Computed values

Compound & Space group & Theory & Remark & Result \\
\hline
BaP8 & P-1 & r2SCAN & - & elastic shear modulus 28.5 GPa; E 69.6 GPa; Poisson's ratio (μ) 0.22; ρ_calc 3.15 g/cm³; bulk modulus 40.4 GPa; universal anisotropy factor AU 0.65 \\
NaPb2InCl8 & P2/m, No. 10 & HSE06 & - & theoretical smallest direct band-gap energy Eg,dir 3.72 eV; theoretical fundamental gap including spin–orbit effects 3.46 eV; theoretical lowest direct bandgap including spin-orbit interaction 3.48 eV \\
PtGe2 & P21/c, No. 14 & r2SCAN & - & average Bader volume per Pt atom 21.4 Å^3; average Bader volume per Ge atom 16.8 Å^3 \\
CsRb2BAs2 & C2/c, No. 15 & r2SCAN+rVV10 shifted to the HSE06 gap & - & theoretical absorption onset relative to the band gap 0.44 eV; direct absorption onset at α = 10 μm⁻¹ 2.69 eV; 589 nm absorption coefficient due to k-conserving transitions 0.00 per μm; photovoltaic efficiency limit of a 0.5 μm film from direct optical transitions 8.9 % \\
La2IrPtIn4 & Amm2, No. 38 & r2SCAN & - & theoretical band gap Eg 0.00 eV \\
La4Pt3Si & Pmm2, No. 25 & r2SCAN & - & C_abs/V of a small sphere in water (400–700 nm) 17 μm²/μm³; C_abs/V of a small sphere in water (700–1350 nm) 6.2 μm²/μm³ \\
Al3Te4 & R-3m, No. 166 & r2SCAN+rVV10 & - & maximum ρλ over the transport axes 185 ×10⁻¹⁶ Ω m² \\
Pd4Zn2GaSn & P4/mmm, No. 123 & r2SCAN & - & average Bader volume per Pd atom 17.1 Å^3; average Bader volume per Zn atom 11.6 Å^3; average Bader volume per Ga atom 12.2 Å^3; average Bader volume per Sn atom 16.7 Å^3 \\
MoNiB & P21/m, No. 11 & r2SCAN & - & C_abs/V of a small sphere in water (400–700 nm) 10 μm²/μm³; C_abs/V of a small sphere in water (700–1350 nm) 3.6 μm²/μm³ \\
SrVN2 & P21/c, No. 14 & r2SCAN & - & ΔE(VB1–VB2) 0.00 eV \\
NiPt3B2 & Pm, No. 6 & r2SCAN & - & elastic shear modulus 65.3 GPa; E 178 GPa; Poisson's ratio (μ) 0.36; ρ_calc 15.1 g/cm³; bulk modulus 215 GPa; universal anisotropy factor AU 1.2 \\
Pd6Si & Cmcm & r2SCAN & elastically unstable & ρ_calc 10.7 g/cm³ \\
Na2ReF7 & C2/c & r2SCAN shifted to the HSE06 gap & - & 589 nm refractive index for polarization 13° off the c-axis 1.53; refractive index at 589 nm for light polarized along b 1.55; n(589 nm) at 51° from the a axis 1.55 \\
LaCo4Ge4 & I4/m, No. 87 & r2SCAN & - & 5d-projected local density of states at the Fermi level per eV per lanthanum atom 0.49; 4f-projected local density of states at the Fermi level per eV per lanthanum atom 0.14; 3d-projected local density of states at the Fermi level per eV per cobalt atom 0.65; 4s-projected local density of states at the Fermi level per eV per germanium atom 0.067; 4p-projected local density of states at the Fermi level per eV per germanium atom 0.29 \\
Tl3WF6 & C2/m, No. 12 & r2SCAN+U & - & magnetic moment per atom 0.30 μB/atom \\
AgIrCl2F4 & C2/m & r2SCAN & - & enthalpy of formation -1.27 eV atom⁻¹ \\